Computed values

We ran DFT-LDA on Pb2SiC in Pmm2 (-1.2% uniaxial strain along [001]) and found that its mean density of states in a window of roughly ±0.2 eV centred on E_F is 0.347 states/eV per atom and its average band velocity magnitude at E_F is 8.628 10⁵ m/s.
When Ge₃Ni₃PtSi in Pm, No. 6 is calculated with GGA-PBEsol, the mean density of states in a window of roughly ±0.2 eV centred on E_F is 0.302 states/eV per atom.